DFT results

DFT-r2SCAN run on In at the fcc Cu Σ17(410)[001] symmetric tilt grain boundary, one solute per 0.79 nm² of boundary area (remark: this method missed its lab check) finished: segregation energy from a substitutional site in bulk Cu (negative if bound) (most stable site) = -1.13 eV
DFT-r2SCAN run on interfacial S in the Cu(111)/Ta-TaN(0001) coincidence interface (Ta-terminated TaN, WC structure type), on the most loosely packed Cu site, 0.66 nm²/solute, 4:3 matched surface cells, rotated 30°, TaN strained by -0.6%/-0.6% (remark: not checked against measurements; an idealized interface, with no sites tried inside the TaN) finished: segregation energy from a substitutional site in bulk Cu (negative if bound) = -1.02 eV
DFT-r2SCAN run on Ge at the coincidence interface of Cu(111) with Ru(0001), substituting on the most compressed Cu site, one solute atom per 0.72 nm², matched at 13:12 surface cells, rotated by 16.1°, Ru strained by -2.7% and -2.7% (remark: not checked against measurements; an idealized interface, with no sites tried inside the Ru) finished: segregation energy from a substitutional site in bulk Cu (negative if bound) = 0.02 eV
RPBE run on Ti at the coincidence interface of Cu(111) with O-terminated α-Al2O3(0001), one solute atom per 0.72 nm², matched at 13:4 surface cells, rotated by 13.9°, Al2O3 strained by -4.2% and -4.2% (remark: not checked against measurements; an idealized interface, with no sites tried inside the Al2O3; a lower, rearranged form isn't counted; the host has moments that may be an artifact) finished: segregation energy from a substitutional site in bulk Cu (negative if bound) (most stable site) = -5.47 eV
DFT-r2SCAN run on interfacial P in the coincidence cell of Cu(111) on Ta-terminated trigonal Ta2N(0001), 0.72 nm² of interface per solute atom, surface cell ratio 13:9, relative rotation 13.9°, residual Ta2N strain -1.2% / -1.2% (remark: not checked against measurements; an idealized interface, with no sites tried inside the Ta2N) finished: segregation energy from a substitutional site in bulk Cu (negative if bound) (most stable site) = -0.91 eV
DFT-r2SCAN run on Zn at the Cu(111)/α-quartz SiO2(0001) coincidence interface with O-terminated SiO2, 0.66 nm² of interface per solute atom, surface cell ratio 4:1, relative rotation 0°, residual SiO2 strain 2.8% / 2.8% (remark: not checked against measurements; an idealized interface, with no sites tried inside the SiO2) finished: segregation energy from a substitutional site in bulk Cu (negative if bound) (most stable site) = -0.20 eV
DFT-r2SCAN run on Mn at the Cu(001)/TiN(001) coincidence interface, on the most loosely packed Cu site, 0.83 nm²/solute, 13:9 matched surface cells, rotated 33.7°, TiN strained by 1.5%/1.5% (remark: not checked against measurements; an idealized interface, with no sites tried inside the TiN) finished: segregation energy from a substitutional site in bulk Cu (negative if bound) = -0.46 eV
DFT-PBEsol run on Al at the coincidence interface of Cu(111) with Al-terminated wurtzite AlN(0001), one solute atom per 0.72 nm², matched at 13:9 surface cells, rotated by 13.9°, AlN strained by -2.2% and -2.2% (remark: not checked against measurements; an idealized interface, with no sites tried inside the AlN) finished: segregation energy from a substitutional site in bulk Cu (negative if bound) (most stable site) = 0.01 eV
DFT-r2SCAN run on W at the coincidence-site-lattice interface Cu(111)/bcc Ta(110), substituting on the most compressed Cu site, one solute atom per 0.78 nm², matched at 14:10 surface cells, rotated by 10.2°, Ta strained by 3.1% and -2.7% (remark: not checked against measurements; an idealized interface, with no sites tried inside the Ta) finished: segregation energy from a substitutional site in bulk Cu (negative if bound) = -0.17 eV
DFT-r2SCAN run on interfacial Ta in the Cu(111)/Si3N4(0001) coincidence interface (beta polymorph of Si3N4), solute on an Cu site, 0.7 Å from the interface, 0.50 nm²/solute, 9:1 matched surface cells, rotated 0°, Si3N4 strained by -0.3%/-0.3% (remark: not checked against measurements; an idealized interface, with no sites tried inside the Si3N4) finished: segregation energy from a substitutional site in bulk Cu (negative if bound) = -0.67 eV